Calculated properties

crystal	space group	theory	result
Ba3Sn2	P4/mbm	r2SCAN	crystal density 4.99 g/cm³; E_compound − E_competing phases 94 meV/atom; crystal binding energy relative to isolated atoms 3.24 eV atom⁻¹; electronic density of states at the Fermi level N(E_F) 1.00 per eV per atom
Sr2Ga2O5(0 1 0) surface	Pbca	r2SCAN	specific surface energy 1.24 J/m2
K2Li2SnTe4	Fmm2	the study of doping limits (r2SCAN+rVV10, against HSE06's band edges)	n-type dopability limit below the conduction-band minimum (CBM) 0.522 eV; p-type Fermi level limit above E_v 0.48 eV
Nb4O5	P42/nmc	r2SCAN+rVV10	Wulff shape elongation 1.06; particle flatness (Wulff model) 1; weighted surface energy of the Wulff shape 1.849 J/m2; E_form (5 nm NP) -2.282 eV atom⁻¹; sphericity of the Wulff shape 0.91